Calculated properties

## bixbyite In2O3 in Ia-3, S on O's site, charge +1, spin 1/2, about C1 symmetry, nucleus: In with 5 O at 2.08 to 2.34 Å and 1 S at 2.36 Å, 2.36 Å from the atom with the most spin
PBEsol on HSE06 geometries results
remark: this charge is never the stable one; the isotropic part lacks core polarization
A_iso(¹¹⁵In): -28.0 MHz
anisotropic ¹¹⁵In hyperfine interaction constant b (A∥ = a + 2b): 3.49 MHz

## IGZO (InGaZnO₄) in P2/m, In vacancy defect (VIn), Ga and Zn ordered in rows, charge -1, spin 1, on the In site with 6 O at a mean 2.19 Å, about C2h symmetry, nucleus: In with 6 O at 2.12 to 2.28 Å, 3.98 Å from the atom with the most spin, mean of 2 alike
PBEsol on HSE06 geometries results
remark: this charge is never the stable one; the isotropic part lacks core polarization
A_iso(¹¹⁵In): -13.1 MHz
anisotropic ¹¹⁵In hyperfine interaction constant b (A∥ = a + 2b): 0.04 MHz